Simulation summary

Crystal & Symmetry & Case & Functional & Remark & Result \\
\hline
TiCu2Al & P63/mmc & neutral Ti-on-Al antisite, 32-atom cell & PBEsol & - & electronic density of states near the Fermi level (within about 0.4 eV) 0.572 states/eV per atom \\
tetragonal BaAu$_3$Ge & P4/nmm & - & PBEsol & - & electronic density of states near the Fermi level (within about 0.4 eV) 0.382 states/eV per atom \\
trigonal NbMoSi & P31m & Sb$_{Si}$ defect (9-fold site), 1 in 9 & BEEF-vdW & - & electronic density of states near the Fermi level (within about 0.4 eV) 0.429 states/eV per atom \\
Fe4CoGa & P4/mmm & Sn substituting for Ga, 1 in 4 & r²SCAN+rVV10 & - & electronic density of states near the Fermi level (within about 0.4 eV) 0.589 states/eV per atom; spin polarization near E$_F$ -47.96 %; total spin magnetic moment of the cell 48.84 μB; maximum local spin moment 2.928 μB \\
monoclinic Sn$_3$Si$_4$C$_3$ & Cm & V$_{Sn}^{0}$ defect (site 1 of 3), 30-atom cell & N12 & doubtful: a label or description may not fit the structure that was computed & electronic density of states near the Fermi level (within about 0.4 eV) 0.161 states/eV per atom \\
AuAg4CuSn4 & Pm & Pb substituting for Sn (next to 4 Ag, 1 Au, 2 Cu and 3 Sn), 25% Pb & TPSS & - & electronic density of states near the Fermi level (within about 0.4 eV) 0.353 states/eV per atom \\
monoclinic Ta$_2$WV$_3$C$_6$ & C2/m & - & mBEEF & - & electronic density of states near the Fermi level (within about 0.4 eV) 0.467 states/eV per atom \\
hexagonal Mg$_3$ZnAl$_3$ & P6$_3$/m & - & PBEsol & doubtful & electronic density of states near the Fermi level (within about 0.4 eV) 0.370 states/eV per atom \\
cubic RhCoHgAl & F$\bar{4}$3m & - & SOGGA & - & electronic density of states near the Fermi level (within about 0.4 eV) 0.900 states/eV per atom; spin polarization near E$_F$ -19.02 %; maximum local spin moment 0.253 μB \\
trigonal titanium disulfide & P$\bar{3}$m1 & Mg$_{Ti}$ defect, 1 in 9 & HSE06+D3(BJ) & - & electronic density of states near the Fermi level (within about 0.4 eV) 0.256 states/eV per atom \\
hexagonal CrNiP & P$\bar{6}$2m & - & mBEEF & - & electronic density of states near the Fermi level (within about 0.4 eV) 0.441 states/eV per atom; spin polarization near E$_F$ 38.43 %; maximum local spin moment 2.929 μB \\
(0001)-oriented rhombohedral Ni$_2$Se$_3$ surface & R$\bar{3}$c & 5.2 Å film & r2SCAN & - & electronic density of states near the Fermi level (within about 0.4 eV) 0.598 states/eV per atom; spin polarization near E$_F$ -27.99 %; maximum local spin moment 0.963 μB \\